{"compound": "magnesium lead tin sulfide Mg₂PbSnS₄", "space_group": "Pmm2, orthorhombic", "method": "HSE06", "computed electronic band gap [eV]": 1.19}
{"compound": "Ni-Cu-Al compound NiCuAl", "space_group": "Cmcm, orthorhombic", "method": "vdW-DF3-opt1", "computed electronic band gap [eV]": 0.00}
{"compound": "InGaSeTe", "space_group": "P3m1, trigonal", "system": "-1.5% equibiaxial strain in (0001)", "method": "HSE06+D3", "computed electronic band gap [eV]": 1.04}
{"compound": "magnesium platinum silicide MgPt₆Si", "space_group": "P4/mmm, tetragonal", "method": "LDA", "computed electronic band gap [eV]": 0.00}
{"compound": "lithium silver titanium sulfide LiAg₃TiS₄", "space_group": "P4̄3m, cubic", "method": "DD-RSH-CAM", "computed electronic band gap [eV]": 3.22}
{"compound": "KLiSnS2", "space_group": "C2/m", "method": "HSE06", "computed electronic band gap [eV]": 2.37}
{"compound": "Cs4SeS5", "space_group": "Cm", "system": "on the lattice of Fr4SeS5", "method": "DD-RSH-CAM", "computed electronic band gap [eV]": 3.51}
{"compound": "BePbZnCdS₄", "space_group": "I4̄, tetragonal", "method": "SCAN", "computed electronic band gap [eV]": 1.23}
{"compound": "Y₃PS₂", "space_group": "Immm, orthorhombic", "method": "MS1", "computed electronic band gap [eV]": 0.00}
{"compound": "InSbTeSSe", "space_group": "Pm, monoclinic", "method": "HSE06+D3(BJ)", "computed electronic band gap [eV]": 0.78}
{"compound": "In₂BiSbS₂", "space_group": "Cm, monoclinic", "method": "B1WC", "computed electronic band gap [eV]": 1.43}
{"compound": "yttrium scandium aluminum nitride YSc₄AlN₆", "space_group": "P3̄m1, trigonal", "method": "HSE06", "computed electronic band gap [eV]": 1.01}